* Ru2Si (Pnma), Ru-rich by 0.2 at.%: PBEsol + dilute-defect thermodynamics (remark: the same calculation in r2SCAN missed its lab check on diffusion in compounds; a lower path may exist) Q_eff ∥ b (300 °C, Ru antisite-vacancy pair, formation + migration) 5.30 eV, Q_eff ∥ b (300 °C, Si antisite-vacancy pair, formation + migration) 5.27 eV, effective activation energy for divacancy-mediated diffusion along the b axis at 300 °C (formation + migration) 5.39 eV, sum of effective formation and migration energies for Si interstitial diffusion along b at 300 °C 4.67 eV